Computed values

According to r²SCAN molecular dynamics, the recoil ejection of O from the surface of Ru(0001), with a quarter layer of O in hcp hollows (2×2) (O on top of the slab, bound to the surface by 3 O-Ru bonds, kicked 25° off the outward normal along a random unobstructed azimuth, 1.01 nm² lateral cell, 0 K) (remark: this method missed its lab check on differences between elements' cohesive energies; a weaker kick sends it skimming sideways, and might free it in the end; from the kinematics of one elastic head-on hit from behind, so not a sputtering threshold) has a minimum He ion energy needed to transfer the threshold recoil energy of 11.6 eV, a minimum Ne ion energy needed to transfer the threshold recoil energy of 7.52 eV, a minimum Ar ion energy needed to transfer the threshold recoil energy of 9.08 eV, a minimum Kr ion energy needed to transfer the threshold recoil energy of 13.8 eV, a minimum Xe ion energy needed to transfer the threshold recoil energy of 19.1 eV and an incident e⁻ energy at the onset of ejection by direct momentum transfer of 51.5 keV.

At the r²SCAN molecular dynamics level, the recoil ejection of Cl from the surface of Si(111):H (1 H per top Si) + 3.5 HCl/nm² (PKA: outermost Cl with 1 Cl–Si bond to the surface, direction: outward normal, cell: 1.15 nm², temperature: 0 K) (remark: this method missed its lab check on differences between elements' cohesive energies; from the kinematics of one elastic head-on hit from behind, so not a sputtering threshold) shows a minimum He ion energy needed to transfer the threshold recoil energy of 11.2 eV, a minimum Ne ion energy needed to transfer the threshold recoil energy of 4.40 eV, a minimum Ar ion energy needed to transfer the threshold recoil energy of 4.08 eV, a minimum Kr ion energy needed to transfer the threshold recoil energy of 4.87 eV, a minimum Xe ion energy needed to transfer the threshold recoil energy of 6.08 eV and an incident e⁻ energy at the onset of ejection by direct momentum transfer of 62.0 keV.

According to r²SCAN molecular dynamics, the recoil ejection of F from the surface of initially adsorbate-free Mo(100) slab with F added at an areal density of 1.3 nm⁻² (outermost F atom with 2 F-Mo bonds to the surface, recoil along the outward surface normal, 0.79 nm² cell, 0 K) (remark: this method missed its lab check on differences between elements' cohesive energies; the fragment may still share charge with the slab where its flight was stopped; from the kinematics of one elastic head-on hit from behind, so not a sputtering threshold) has a minimum He ion energy needed to transfer the threshold recoil energy of 9.77 eV, a minimum Ne ion energy needed to transfer the threshold recoil energy of 5.62 eV, a minimum Ar ion energy needed to transfer the threshold recoil energy of 6.43 eV, a minimum Kr ion energy needed to transfer the threshold recoil energy of 9.33 eV, a minimum Xe ion energy needed to transfer the threshold recoil energy of 12.7 eV and an incident e⁻ energy at the onset of ejection by direct momentum transfer of 46.5 keV.

At the r²SCAN molecular dynamics level, the recoil ejection of F from the surface of initially adsorbate-free Al(110) slab with F added at an areal density of 2.2 nm⁻² (PKA: outermost F with 1 F–Al bond to the surface, direction: outward normal, cell: 0.90 nm², temperature: 0 K) (remark: this method missed its lab check on differences between elements' cohesive energies; from the kinematics of one elastic head-on hit from behind, so not a sputtering threshold) shows a minimum He ion energy needed to transfer the threshold recoil energy of 11.6 eV, a minimum Ne ion energy needed to transfer the threshold recoil energy of 6.65 eV, a minimum Ar ion energy needed to transfer the threshold recoil energy of 7.61 eV, a minimum Kr ion energy needed to transfer the threshold recoil energy of 11.0 eV, a minimum Xe ion energy needed to transfer the threshold recoil energy of 15.0 eV and an incident e⁻ energy at the onset of ejection by direct momentum transfer of 54.6 keV.

At the r²SCAN molecular dynamics level, the recoil ejection of N from the surface of AlN(10-10), with one OH on each top Al and one H on each top N (kick along the outward normal to the N atom, which has 4 N-Al bonds to the surface and lies 3.08 Å below the highest atom, 0.93 nm² cell at 0 K) (remark: not checked against measurements; it probably has to squeeze past another atom; from the kinematics of one elastic head-on hit from behind, so not a sputtering threshold) shows a minimum He ion energy needed to transfer the threshold recoil energy of 27.3 eV, a minimum Ne ion energy needed to transfer the threshold recoil energy of 19.5 eV, a minimum Ar ion energy needed to transfer the threshold recoil energy of 24.5 eV, a minimum Kr ion energy needed to transfer the threshold recoil energy of 38.4 eV, a minimum Xe ion energy needed to transfer the threshold recoil energy of 54.1 eV and an incident e⁻ energy at the onset of ejection by direct momentum transfer of 109 keV.

According to r²SCAN molecular dynamics, the recoil ejection of O from the surface of bare monoclinic HfO2(-111) (kick 50° from the outward normal at a random open azimuth to the O atom, which has 2 O-Hf bonds to the surface and is outermost, 1.31 nm² cell at 0 K) (remark: not checked against measurements; a weaker kick sends it skimming sideways, and might free it in the end; from the kinematics of one elastic head-on hit from behind, so not a sputtering threshold) has a minimum He ion energy needed to transfer the threshold recoil energy of 25.1 eV, a minimum Ne ion energy needed to transfer the threshold recoil energy of 16.3 eV, a minimum Ar ion energy needed to transfer the threshold recoil energy of 19.7 eV, a minimum Kr ion energy needed to transfer the threshold recoil energy of 29.9 eV, a minimum Xe ion energy needed to transfer the threshold recoil energy of 41.5 eV and an incident e⁻ energy at the onset of ejection by direct momentum transfer of 106 keV.

At the r²SCAN molecular dynamics level, the recoil ejection of O from the surface of initially bare cubic TaN(100), then modified (added O: 10.4 per nm²) (outermost O atom with 2 O-Ta bonds to the surface, recoil along the outward surface normal, 0.77 nm² cell, 0 K) (remark: not checked against measurements; from the kinematics of one elastic head-on hit from behind, so not a sputtering threshold) shows a minimum He ion energy needed to transfer the threshold recoil energy of 14.6 eV, a minimum Ne ion energy needed to transfer the threshold recoil energy of 9.49 eV, a minimum Ar ion energy needed to transfer the threshold recoil energy of 11.5 eV, a minimum Kr ion energy needed to transfer the threshold recoil energy of 17.4 eV, a minimum Xe ion energy needed to transfer the threshold recoil energy of 24.2 eV and an incident e⁻ energy at the onset of ejection by direct momentum transfer of 64.2 keV.

At the r²SCAN molecular dynamics level, the recoil ejection of O from the surface of fluorinated α-phase Al₂O₃(0001), 15.3 bridging fluorine atoms per square nanometre (25° off-normal (outward) kick at a random open azimuth on the O atom 2.07 Å under the highest atom, 4-fold O-Al bonded to the surface, 1.37 nm² surface cell at 0 K) (remark: not checked against measurements; it probably has to squeeze past another atom; from the kinematics of one elastic head-on hit from behind, so not a sputtering threshold) shows a minimum He ion energy needed to transfer the threshold recoil energy of 31.2 eV, a minimum Ne ion energy needed to transfer the threshold recoil energy of 20.2 eV, a minimum Ar ion energy needed to transfer the threshold recoil energy of 24.5 eV, a minimum Kr ion energy needed to transfer the threshold recoil energy of 37.1 eV, a minimum Xe ion energy needed to transfer the threshold recoil energy of 51.6 eV and an incident e⁻ energy at the onset of ejection by direct momentum transfer of 129 keV.